A fluorine interstitial defect complexed with a hydrogen interstitial defect in wurtzite gallium mononitride in P6_3mc, No. 186 (net charge 0 e) was studied in DFT-r2SCAN (remark: such values missed their lab check), where its initial-state shift in N 1s core-electron binding energy (ΔCEBE) from its perfect-crystal value, for a single atom 1.5 Å from the defect center equals 0.03 eV, its N 1s core-electron binding energy shift ΔCEBE referenced to defect-free bulk (initial-state model, mean of 2 atoms at a distance of 2.6 Å from the defect centre) equals -0.29 eV, its mean N 1s BE shift vs. defect-free bulk in the initial-state approximation (2 atoms 2.9 Å from the defect centre, lower-valued of 2 groups at this distance) equals -0.19 eV, its N 1s BE(defective) − BE(pristine), initial state only, single atom, higher-valued of 2 kinds of site at 2.9 Å from the defect centre equals 0.38 eV, its initial-state shift in N 1s core-electron binding energy (ΔCEBE) from its perfect-crystal value, for a single atom 3.6 Å from the defect center equals -0.20 eV and its initial-state shift in N 1s core-electron binding energy (ΔCEBE) from its perfect-crystal value, for a single atom 4.4 Å from the defect center equals 0.22 eV.